First-principles data

reaction Ru(cymene)(chd)* → Ru(cyclo[C(CH(CH3)2)CHCHC(CH2)CHCH])(chd)* + H* on Ru(0001), chd: 1,3-cyclohexadiene, cymene: p-cymene | rev-vdW-DF2 | C-H distance in the transition state (breaking bond) 1.42 Å | magnitude of the transition state's imaginary frequency (rigid slab) 815 cm-1 | net Bader charge on the adsorbate in the transition state -0.18 e | zero-point correction to the forward barrier -0.12 eV
bond scission of adsorbed CHCHCHCHCC that gives CHCCHCHCC* and H* on molybdenum (110) | rev-vdW-DF2 | C-H distance in the transition state (breaking bond) 1.45 Å | magnitude of the transition state's imaginary frequency (rigid slab) 744 cm-1 | net Bader charge on the adsorbate in the transition state -2.36 e | zero-point correction to the forward barrier -0.10 eV